Calculated properties

Calculations on Li2ZnBO2(BO3) (Cmc21) with DFT-HSE06 yield a computed smallest direct band-gap energy E_g,dir of 5.34 eV.
Calculations on orthorhombic RbKCdBr4 (Cmcm, #63) with DFT-r2SCAN yield a computed smallest direct band-gap energy E_g,dir of 3.83 eV.
Measurements on Ag2HgSnS4 (wurtzite-stannite, Pmn21) find a band gap of 1.32 eV. With DFT-HSE06, we obtain for tetragonal Ag2HgSnS4 (P-42c, #112) a computed smallest direct band-gap energy E_g,dir of 1.03 eV.
Experiment gives AlF3 (R-3c) a band gap of 11.0 eV (approximate value). Calculations on AlF3 (R-3m) with DFT-r2SCAN yield a computed smallest direct band-gap energy E_g,dir of 7.03 eV.
In experiments on PbI2 (P-3m1), the band gap is 2.3 eV. With DFT-HSE06, we obtain for 2H-PbI2 a computed smallest direct band-gap energy E_g,dir of 2.93 eV.
Calculations on Ir3TeBr7 (P3m1) with DFT-HSE06 yield a computed smallest direct band-gap energy E_g,dir of 2.30 eV.
Calculations on cubic BaUO3 with DFT-HSE06 yield a computed smallest direct band-gap energy E_g,dir of 1.61 eV.
Experiment gives Tl2SiS3 (P-1) a band gap of 2.6 eV. Experiment gives Tl2SiS3 (triclinic, P-1) a density of 5.57 g/cm³ (calculated from lattice parameters, X-ray). With r2SCANh, we obtain for monoclinic Tl2SiS3 (C2/m, #12) a computed smallest direct band-gap energy E_g,dir of 2.83 eV, a computed E_g^SOC of 2.64 eV, a ρ of 5.42 g cm⁻³ and an energy relative to competing phases of -6 meV per atom.
Calculations on monoclinic Mg2FeO4 (C2/m, #12) with r2SCAN+U yield a computed smallest direct band-gap energy E_g,dir of 1.40 eV.
With r2SCAN+U, we obtain for trigonal KFeO2 (P3221, #154) a computed smallest direct band-gap energy E_g,dir of 3.39 eV.
With DFT-PBE, we obtain for orthorhombic TeO3 (Pnna, #52) a computed smallest direct band-gap energy E_g,dir of 1.29 eV.
With DFT-HSE06, we obtain for Pb2PdCl6 (P-1) a computed smallest direct band-gap energy E_g,dir of 2.79 eV.
Calculations on trigonal TlLu2AsS2 (P-3m1, #164) with DFT-HSE06 yield a computed smallest direct band-gap energy E_g,dir of 2.52 eV.
With DFT-HSE06, we obtain for monoclinic LaTiSbO6 (C2, #5) a computed smallest direct band-gap energy E_g,dir of 4.82 eV.
Calculations on orthorhombic AcCuS2 (Pnma, #62) with DFT-HSE06 yield a computed smallest direct band-gap energy E_g,dir of 1.52 eV.
Calculations on orthorhombic Si2O3(SO4) (C2221, #20) with DFT-HSE06 yield a computed smallest direct band-gap energy E_g,dir of 7.50 eV, a ρ of 2.24 g cm⁻³ and an energy relative to competing phases of -15 meV per atom.
With DFT-HSE06, we obtain for cubic Tl4WO5 (F-43m, #216) a computed smallest direct band-gap energy E_g,dir of 3.70 eV.
Calculations on orthorhombic AgFe2OF5 (Imm2, #44) with DFT-HSE06 yield a computed smallest direct band-gap energy E_g,dir of 3.69 eV and a ρ of 4.66 g cm⁻³.
With r2SCAN+U, we obtain for post-spinel NaMn2O4 a computed smallest direct band-gap energy E_g,dir of 0.81 eV.
With r2SCAN+U, we obtain for monoclinic Cs3Co2Fe2O8 (P2, #3) a computed smallest direct band-gap energy E_g,dir of 0.99 eV.
Calculations on tetragonal CsNa2TaSe4 (I-42m, #121) with DFT-HSE06 yield a computed smallest direct band-gap energy E_g,dir of 2.90 eV.
With DFT-HSE06, we obtain for Cs2PbAc2S5 (R3m) a computed smallest direct band-gap energy E_g,dir of 2.37 eV.
In experiments on AgBr (Fm-3m), the density is 6.47 g/cm³ (face centered cubic). In experiments on AgBr (phase not stated), the smallest direct gap is 4.44 eV (4.2 K, exciton peak plus binding energy, optical absorption). Calculations on rock-salt AgBr with DFT-HSE06 yield a computed smallest direct band-gap energy E_g,dir of 3.68 eV, a ρ of 6.27 g cm⁻³ and an energy relative to competing phases of 35 meV per atom.
With r2SCAN+U, we obtain for Fe2(SO4)3 (R-3) a computed smallest direct band-gap energy E_g,dir of 2.59 eV.
With DFT-HSE06, we obtain for monoclinic BiCdS2Br (C2/m, #12) a computed smallest direct band-gap energy E_g,dir of 2.61 eV.
With DFT-HSE06, we obtain for trigonal KPaF6 (P-31c, #163) a computed smallest direct band-gap energy E_g,dir of 6.91 eV.
With r2SCANh, we obtain for AlSi3P (Cc) a computed smallest direct band-gap energy E_g,dir of 1.86 eV, a ρ of 2.31 g cm⁻³ and an energy relative to competing phases of 220 meV per atom.
Calculations on triclinic NbI5 (P-1, #2) with DFT-HSE06 yield a computed smallest direct band-gap energy E_g,dir of 1.50 eV.
Calculations on rhombohedral Ba2NbSbO6 (R3, #146) with DFT-HSE06 yield a computed smallest direct band-gap energy E_g,dir of 3.69 eV.
Calculations on monoclinic KWOF5 (Cm, #8) with r2SCAN+rVV10 yield a computed smallest direct band-gap energy E_g,dir of 4.67 eV.
Calculations on FeCr4VS8 (P2/m) with DFT-HSE06 yield a computed smallest direct band-gap energy E_g,dir of 1.71 eV and a ρ of 3.95 g cm⁻³.
Calculations on monoclinic Cd(H2PO2)2 (C2/c, #15) with r2SCAN+rVV10 yield a computed smallest direct band-gap energy E_g,dir of 5.31 eV.